tetragonal MgMn₂F₆ in #136
functional: r2SCAN+U
electron effective mass m_n* (density of states): 0.55 mₑ
N_c at 300 K: 1e+19 cm^-3
energy of the next same-spin conduction band above the lowest conduction band: 1.18 eV
effective mass of a hole (m*_h): 4.1 mₑ
m_h* (DOS): 13 mₑ
effective density of states in the valence band at 300 K: 1.2e+21 cm^-3

spinel cadmium indium selenide
functional: r2SCAN+rVV10 shifted to the HSE06 gap
absorption coefficient at 589 nm from direct transitions: 5.3 per μm
ideal solar conversion efficiency of a 0.5 micron thick PV cell without phonon-assisted absorption: 22.2 %